First-principles data

- bare, unpassivated (-111) surface of the monoclinic polymorph of HfO2, C atom (bonded to 3 H and O) of intact adsorbed SiMe3(OMe), areal coverage of 0.76 per square nanometer: PBEsol ΔSCF on r2SCAN+rVV10 geometries (remark: its lab check passed, but had no case like this) C 1s binding energy (referenced to the vacuum level of the adsorbate-free surface, calibrated to one measured line) 291.90 eV
- clean (10-10) surface of AlN, C atom (in C9H17N2Zr; bonded to 3 H and N; one of 4 alike) of reacted ZrCp(NMe2)3 (split into C9H17N2Zr (on Al and N) and C2H6N (on Al)), areal coverage of 0.59 per square nanometer: PBEsol ΔSCF on r2SCAN+rVV10 geometries (remark: its lab check passed, but had no case like this; other products may be lower) C 1s binding energy (referenced to the vacuum level of the adsorbate-free surface, calibrated to one measured line) 290.49 eV
- SiO2(101) (α-cristobalite, single SiOH: 4.9 nm⁻²), C atom (in a molecule with no bond to the surface; bonded to 2 H, N and C) of intact adsorbed HNEtMe, areal coverage of 0.61 per square nanometer: PBEsol ΔSCF on r2SCAN+rVV10 geometries (remark: its lab check passed, but had no case like this; at best metastable, as a reacted form is lower) C 1s binding energy (referenced to the vacuum level of the adsorbate-free surface, calibrated to one measured line) 291.62 eV
- hydroxyl-covered anatase TiO2(001) with a terminal OH density of 4.7 × 10¹⁴ cm⁻², C atom (in C2H3O2; bonded to 2 O and C) of the adsorbed product of the step OH* + AcOH → OAc* + H2O, areal coverage of 0.78 per square nanometer: PBEsol ΔSCF on r2SCAN+rVV10 geometries (remark: the real surface's full reconstruction is left out; the product may have lower forms; less sure, as electrons probably drifted into a level that the hole pulls down) C 1s binding energy (referenced to the vacuum level of the adsorbate-free surface, calibrated to one measured line) 294.15 eV
- bare wurtzite ZnO(10-10) surface, C atom (in C2H3O2; bonded to 2 O and C) of reacted acetic acid (split into C2H3O2 (on Zn) and H (on O)), areal coverage of 0.75 per square nanometer: HSE06 ΔSCF on r2SCAN+rVV10 geometries (remark: other products may be lower; less sure, as electrons probably drifted into a level that the hole pulls down) C 1s binding energy (referenced to the vacuum level of the adsorbate-free surface, calibrated to one measured line) 293.94 eV
- adsorbate-free Ru(0001), C atom (bonded to 3 H and N; one of 4 alike) of intact adsorbed Mo(NtBu)2(NMe2)2, areal coverage of 0.63 per square nanometer: r2SCAN ΔSCF on r2SCAN+rVV10 geometries (remark: its lab check passed, but had no case like this; partly dissociated, with a bond stretched by over 18%) C 1s binding energy (referenced to the Fermi level, calibrated to one measured line) 285.18 eV
- bromine-passivated Si(100)-2×1 surface with a single Br on every dimer atom, C atom (in C2H6In; bonded to 3 H and In; one of 2 alike) of reacted InMe3 (split into C2H6BrIn (with Br from the slab, with no bond to the surface) and CH3 (on Si)), areal coverage of 0.85 per square nanometer: HSE06 ΔSCF on r2SCAN+rVV10 geometries (remark: its lab check passed, but had no case like this; other products may be lower) C 1s binding energy (referenced to the vacuum level of the adsorbate-free surface, calibrated to one measured line) 288.59 eV
- amorphous Al2O3 with 7.2 OH groups/nm², C atom (bonded to 2 H, N and C; one of 8 alike) of intact adsorbed Hf(NEt2)4, areal coverage of 0.45 per square nanometer: HSE06 ΔSCF on r2SCAN+rVV10 geometries (remark: its lab check passed, but had no case like this; one small patch, and a learned potential made the glass; the surface is metastable, as it has a lower form; at best metastable, as a reacted form is lower) C 1s binding energy (referenced to the vacuum level of the adsorbate-free surface, calibrated to one measured line) 289.84 eV